[DFT-PBEsol] dhcp Pd: electronic DOS in a window of about ±0.2 eV centered on the Fermi energy = 2.142 states/eV per atom, mean Fermi velocity ⟨vF⟩ = 2.377 10⁵ m/s
[DFT (r2SCAN)] HfZrC2 (P4/mmm, tetragonal), (110) face, 4.6 Å film (remark: doubtful): electronic DOS in a window of about ±0.2 eV centered on the Fermi energy = 0.061 states/eV per atom
[DFT-PBEsol] TiNbC2 (R-3m), (11-20) surface, 9.3 Å film: electronic DOS in a window of about ±0.2 eV centered on the Fermi energy = 0.362 states/eV per atom
[DFT (r2SCAN)] TiIrSi2 (P21/m, monoclinic), (010) face, 8.0 Å film: electronic DOS in a window of about ±0.2 eV centered on the Fermi energy = 0.572 states/eV per atom